Computed values

LAK on r²SCAN geometries gives an O atom (bonded to 1 In, 1 Ga and 1 Zn; 3.85 Å from the defect) at interstitial H (charge +1; as a hydroxyl; nearest metals Ga at 2.5 Å, Zn at 2.7 Å, In at 2.9 Å, Ga at 3.0 Å and In at 3.0 Å) in a-InGaZnO4 (low density, 5.24 g/cc) (remark: such values missed their lab check; a learned potential made the glass) a ¹⁷O quadrupole coupling constant (C_Q) of 4.05 MHz.